Simulation summary

According to r2SCAN+rVV10, the NbN(100) surface carrying 5.2 adsorbed hydrogen atoms per nm², with no adsorbates beforehand (0.78 nm² cell) (remark: a rebuilt layer, which a real surface needn't reach; from a provisional projection) has a mean ICOHP in the starting surface of the nitrogen–niobium back bonds that remain intact, surface N subsequently bonded to 2 added H of -3.66 eV and a mean ICOHP of the intact N–Nb back bonds after modification, for surface N bonded to 2 added H of -3.45 eV.